compound  space group  case  functional  result  measured
orthorhombic ordered In$_{0.75}$Ga$_{0.25}$As$_{0.5}$Sb$_{0.5}$  Amm2, orthorhombic  +1% biaxial strain in the (010) plane  r²SCAN  lattice constant a 4.438 Å; lattice constant b 8.779 Å; lattice constant c 12.60 Å; density 5.461 g/cm³; mean distance to the nearest neighbour 2.645 Å; shortest distance from In to its first shell of neighbours 2.653 Å  -
monoclinic AgCuSe$_6$  C2/m, monoclinic  +2% biaxial strain in the (100) plane  r2SCAN+rVV10  lattice constant a 14.30 Å; lattice constant b 3.833 Å; lattice constant c 7.365 Å; density 5.378 g/cm³; mean distance to the nearest neighbour 2.386 Å; shortest distance from Ag to its first shell of neighbours 2.627 Å  -
orthorhombic LaCoAl$_4$  Cmcm, orthorhombic  -  PBEsol  lattice constant a 4.107 Å; lattice constant b 15.90 Å; lattice constant c 6.608 Å; density 4.706 g/cm³; mean distance to the nearest neighbour 2.573 Å  LaCoAl4 (orthorhombic, Pmma): density 4.61 g/cm³
tetragonal NiCu$_3$Al  I4mm, tetragonal  at 7.5 GPa  r²SCAN  lattice constant a 2.901 Å; lattice constant c 13.36 Å; density 8.162 g/cm³; mean distance to the nearest neighbour 2.435 Å; shortest distance from Cu to its first shell of neighbours 2.426 Å; longest distance from Cu to its first shell of neighbours 2.901 Å  -
rhombohedral Al$_4$BN$_4$As  R3m, rhombohedral  at 1 GPa  r²SCAN  lattice constant a 2.950 Å; lattice constant c 46.33 Å; density 3.562 g/cm³; mean distance to the nearest neighbour 1.838 Å; mean distance from the Al site to its first shell of neighbours 1.846 Å  -
AsO2  Pmna  at 3 GPa  r2SCAN+D3(BJ)  lattice constant a 5.939 Å; lattice constant b 4.867 Å; lattice constant c 5.154 Å; density 4.766 g/cm³; mean distance to the nearest neighbour 1.781 Å; shortest distance from As to its first shell of neighbours 1.774 Å  -
triclinic C$_{12}$H$_{10}$Cl$_2$ZnN$_2$O$_4$  P-1, triclinic  -  HSE06+D3  lattice constant a 3.607 Å; lattice constant b 6.590 Å; lattice constant c 14.02 Å; density 1.951 g/cm³; mean distance to the nearest neighbour 1.253 Å  -
rhombohedral B$_5$PAs$_3$Sb  R3m, rhombohedral  -1% biaxial strain in the (0001) plane  r²SCAN  lattice constant a 3.387 Å; lattice constant c 42.04 Å; density 5.149 g/cm³; mean distance to the nearest neighbour 2.046 Å; shortest distance from P to its first shell of neighbours 1.952 Å; longest distance from P to its first shell of neighbours 2.051 Å  -